Q: What does HSE06 ΔSCF on r²SCAN+rVV10 geometries give for a C atom (in C4H12N2Sn; bonded to 3 H and N; C-N 1.44 Å) of the adsorbed product of the step O-Sn(NMe2)3* + H → O-Sn(NMe2)2* + HNMe2 (earlier: Sn(NMe2)4 binds at O-H and loses NMe2 as HNMe2) on hydroxylated α-cristobalite SiO2(101) (single silanols, 4.9 OH/nm²) (at a coverage of 0.61/nm²) (remark: not checked against measurements; the product may have lower forms)?
A: The XPS chemical shift of C 1s relative to carbon bonded to 3 H and N in gaseous tetrakis(dimethylamino)tin is 0.58 eV.